DFT results

InGaAs2 (P3m1); HSE06 hybrid DFT; calculated direct gap E_g,dir: 0.437 eV [observed: Ga0.5In0.5As (alloy, F-43m): band gap 0.81 eV]
CsRbCl2 (P-3m1, no. 164), (0001) in-plane biaxial strain of +1%; PBE0; calculated direct gap E_g,dir: 6.968 eV